Computed values

RPBE//r²SCAN+rVV10 run on MgCl2(s) (R-3m), etch reaction MgCl2(s) + 2 iPrOH(g) → Mg(OiPr)2(g) + 2 HCl(g) (remark: only r2SCAN+rVV10 has a lab check's verdict) finished: overall reaction energy per atom removed = 3.31 eV
hybrid DFT (HSE06) run on V_O+2H complex in a-InGaZnO (In:Ga:Zn = 2:1:2), no. of sampled sites that can trap electrons: 7, Fermi level position: CBM (remark: a learned potential made the glass; not checked against measurements) finished: share of sites whose stable charge is +2 = 100 %